HSE06 on r2SCAN geometries predicts that a Zn atom (bonded to 3 O; 3.21 Å from the defect) at an O vacancy holding one H (charge +1; as H on metal; the missing O was bonded to 2 Ga and 1 Zn; nearest metals Zn at 2.2 Å, Ga at 2.2 Å, Ga at 2.4 Å, Zn at 2.8 Å and Ga at 3.2 Å) in amorphous InGaZnO4 (remark: such values missed their lab check; a learned potential made the glass) has a ⁶⁷Zn quadrupolar coupling constant C_Q of 52.0 MHz. r2SCAN ΔSCF on HSE06 geometries predicts that an O atom (bonded to 1 Si at 1.71 Å and 2 Hf at 2.08 to 2.12 Å; 2.0 Å from the defect's centre; 0.1 Å into the monoclinic HfO2 from the interface) at an O vacancy (charge -1; spin moment 1 μB; 0.2 Å into the monoclinic HfO2 from the interface) in a stack of m-phase HfO2(001) on an amorphous SiO2 layer (remark: atoms' shifts narrowly missed their lab check; one small model of the interface; the mean of any spin-split line) has an O 1s core-level shift relative to the same atom in the defect-free structure of -0.77 eV. HSE06//r2SCAN+rVV10 gives the removal of one surface atom as H2O(g) on HCl-adsorbed α-quartz SiO2(0001) (1.4 molecules/nm², initially bare with Si–O–Si termination) (1.44 nm² supercell) (remark: not checked against measurements; a rebuilt layer, which a real surface needn't reach; an upper bound) a removal energy of the most easily removed site found, with surface species providing any ligands of 4.94 eV. r2SCAN meta-GGA gives the Mo-terminated A15 Mo3Si(001) / 2.8 O atoms per nm² / Mo2Si-terminated A15 Mo3Si(001) junction (bottom layer named first, in-plane close-packed directions parallel) (remark: this method missed its lab check; an idealized interface) an interface-stack work of separation, weakest plane of 3.77 J/m2. B3LYP-D4/C-PCM gives the second transition state (TS2) in the mechanism by which HBr cleaves the Ti–O bond of Ti(OH)3-OTi(OH)3 (a cluster representing TiO2) in water (3 further explicit waters, etchant at 1 mol/L, its parts already together, a path on which the metal first binds the new group; at this point: Ti-O breaks) a length of the Ti–O bond to the leaving group of 3.152 Å and an unsigned wavenumber of the imaginary mode of 85 cm^-1. rev-vdW-DF2 predicts that CH2C(C)CH(a) → CH2CC(a) + CH(a) on Ru(0001) precovered with 3.9 × 10¹⁴ CN/cm² (supercell area of 1.02 nm²) (remark: not checked against measurements; the layer rearranges into a higher form than its reference, and a lower one may exist) has a reaction energy with each species adsorbed separately of -0.35 eV. RPBE//rev-vdW-DF2 gives the reaction Zn(Me-amd)* → Zn* + Me-amd* on Ni(111) (Me-amd: N,N'-dimethylacetamidinate) an activation energy from the adsorbed reactant of 0.90 eV. r2SCAN+rVV10 gives a free-standing (010) film of 6 cation layers cut from monoclinic (P21/c) ZrO2 (at +1.5% biaxial strain, bare) (remark: not checked against measurements) a surface energy γ (mean of both faces, relative to the equally strained crystal) of 1.67 J/m2, a relative energy (unstrained monoclinic P21/c bulk taken as zero) of 489.0 meV per cation, a relative energy of the identically strained bulk counterpart (unstrained monoclinic P21/c bulk taken as zero) of 9.7 meV per cation and an absolute electrostatic potential energy difference between the vacuum regions on either side of the slab of 0.00 eV.